Crystal, System, Functional, Remark, Result
HCHO* dissociation to CH2* and O* on the Ru(0001) surface with 1.9 preadsorbed EtCp ligands per nm², 1.59 nm² of surface per periodic cell, rev-vdW-DF2, this method missed its lab check on clean surfaces' barriers, "forward barrier E_a,fwd, referenced to the adsorbed reactant 0.92 eV; reverse activation barrier from the separately adsorbed products 1.96 eV"
the reaction HCOOH* → COOH* + H* on Mo(110), -, rev-vdW-DF2, this method missed its lab check, "forward barrier E_a,fwd, referenced to the adsorbed reactant 0.42 eV; apparent activation energy relative to the gas-phase reactant -1.27 eV"